Calculations on the band of the O-H stretch of hydrogen-bonded OH bonded to Si (the lower in wavenumber of 2 such; one mode per cell) at the reacting site before the step Zr-O-H* + HfCl4 → Zr-O-HfCl3* + HCl (earlier: ZrCl4 binds at O-H and loses Cl as HCl, then H2O replaces the grafted group's Cl with OH, releasing HCl (three times)) on α-cristobalite SiO2(101) with a single-silanol density of 4.9 nm⁻² (1.6 nm² supercell) with rev-vdW-DF2 (remark: not checked against measurements) yield an I_IR per cell (E ⊥ surface) of 88 km/mol.

Calculations on the band of the wag of NH2 bonded to Hf and Si (the lower in wavenumber of 2 such; one mode per cell) at the reacting site after the step N-H* + N-HfCl3* → (N)2HfCl2* + HCl (earlier: HfCl4 binds at N-H and loses Cl as HCl) on (0001) surface of β-Si3N4 bearing 6.0 NH2 and 6.0 NH per square nanometer (1.5 nm² supercell) with rev-vdW-DF2 (remark: not checked against measurements; the product may have lower forms; less sure, as it couples to atoms that were held) yield an I_IR per cell (E ⊥ surface) of 6.9 km/mol.

Calculations on the band of the Ge-H stretch of GeH bonded to Ge and two Si (one mode per cell) at the reacting site before the step Br* + H* → HBr(g) (at the two atoms of one dimer (Ge-Br and Ge-H)) on otherwise H-covered Si(001)-2×1 (2.4 nm² cell) with r²SCAN+rVV10 (remark: not checked against measurements) yield an I_IR per cell (E ⊥ surface) of 19 km/mol.

Calculations on the band of the bend of OH bonded to two Hf (the 3rd highest in wavenumber of 3 such; one mode per cell) at the reacting site after the step O-H* + HfCl4 → O-HfCl3* + HCl on hydroxylated m-HfO2(-111) (2.3 terminal OH and 2.3 μ-OH per nm²) (1.3 nm² supercell) with DFT (PBEsol) (remark: not checked against measurements; the product may have lower forms; rough, from few k-points) yield an IR intensity per cell summed over both in-plane directions of 230 km/mol.